CsRbZnS [F-43m]
functional: revM11
theoretical band gap: 7.03 eV

ZnVF6 [P312], on the lattice of ZnNbF6
functional: r²SCAN
magnetic moment: 0.12 μB/atom

WTiMo2Te8 [Pmm2], at 1 GPa
functional: rVV10
lowest optical phonon at the zone centre (negative if imaginary): 25.20 cm⁻¹

Ge6S2Te3Se [Cm]
functional: PET-MAD-S 1.6 (machine-learned potential)
lowest optical phonon at the zone centre (negative if imaginary): 31.31 cm⁻¹